1. Fe3Mn3HfSi4Ge2 (space group P1, triclinic): GGA-PBEsol (remark: not the ground state) net magnetization 0.66 μ_B/atom
2. Ni3Pd (space group Pmmm, orthorhombic), (1 1 0) face, 4.1 Å slab: GGA-PBEsol net magnetization 0.61 μ_B/atom
3. NiPt2Co (space group Pmmm, orthorhombic), (1 1 0) face, 8.6 Å slab: BLYP net magnetization 0.83 μ_B/atom
4. tetrataenite (FeNi), (1 1 0) face, 5.3 Å slab: DFT-LDA net magnetization 1.74 μ_B/atom
5. MgNiO2 (space group R-3m), (10-10) surface, 5.2 Å film: GGA-PBE net magnetization 0.33 μ_B/atom
6. CoIr3C (space group P4/mmm): DFT-LDA net magnetization 0.34 μ_B/atom
7. Cu3Co (space group Pm-3m, cubic), (1 1 1) face, 4.1 Å slab: GGA-PBE net magnetization 0.44 μ_B/atom
8. FeCo (space group Cmmm, orthorhombic), (0 1 0) face, 16.0 Å slab: GGA-PBEsol net magnetization 2.19 μ_B/atom